Calculated properties

## monoclinic GaPdMg₄ (C2/c)
r2SCAN results
ħω_p (intraband, unscreened): 5.01 eV
smallest principal value of unscreened ħω_p: 4.34 eV
lowest plasmon excitation energy: 11.00 eV
−ε′/ε″ (633 nm): 0.97
opaque-surface solar absorptance α_sol: 24 %
visible light transmittance of a 10 nm film: 23 %

## orthorhombic CuCa₂Si₃ (Fmmm)
r2SCAN results
ΔH_f: -0.57 eV per atom